F incorporated on the O sublattice next to C incorporated on the O sublattice in HfO2 in Pca2_1, orthorhombic (charge 0, spin 1/2, on the O site with 3 Hf at a mean 2.10 Å and the O site with 4 Hf at a mean 2.18 Å, about C1 symmetry, nucleus: O with 3 Hf at 2.07 to 2.12 Å, 4.27 Å from the atom with the most spin) was studied in DFT-HSE06 (remark: this charge is never the stable one; the electron may be partly the host's own), where its atomic p spin population ρ_p (PAW sphere) equals 0.015 electrons.
Mo on Ti's site in tetragonal SrTiO3 in I4/mcm (net spin 1 μB at charge +1 and 2 μB at charge 0) was studied in HISS (remark: depends on the cell's size; may include a distortion of the host itself), where its mass-weighted atomic displacement between the relaxed +1 and 0 charge states equals 2.25 amu^½ Å and its ΔR_max between charge states +1 and 0 equals 0.14 Å.
Interstitial O next to Nb incorporated on the Zr sublattice in baddeleyite (ZrO2) (in its lowest form at each charge) was studied in DD-r2SCAN (remark: not checked against measurements), where its relaxation volume (charge state -2, electron reservoir at the VBM) equals 1.3 Å³ and its Ω_rel for q = -2 with E_F at the conduction-band minimum equals 0.7 Å³.
An O-site vacancy next to Hf incorporated on the Y sublattice in cubic Y2O3 in Ia-3, cubic (in its lowest form at each charge) was studied in DFT-HSE06 (remark: the supercell may bias an open shell's anisotropy; not checked against measurements), where its lowest principal elastic dipole moment at charge 0 (positive sign: defect expands the lattice) equals -6.6 eV, its median of the three elastic dipole tensor eigenvalues for the defect with charge 0 (positive when the crystal tends to expand) equals -4.2 eV and its largest principal value of the elastic dipole tensor in charge state 0 (positive for lattice expansion) equals -2.1 eV.